- Sc4InN5 (space group R-3m), +2% biaxial strain in the (0001) plane: LDA lattice parameter along the a axis 3.236 angstrom, c lattice constant 38.11 angstrom, theoretical density 5.256 g/cc, mean nearest-neighbor separation 2.248 angstrom, shortest N–neighbor distance in the first coordination shell 2.227 angstrom, first-shell N bond distance (max.) 2.304 angstrom
- Sr2ZrPbO6 (space group Amm2, #38): PBEsol+U me* 0.26 mₑ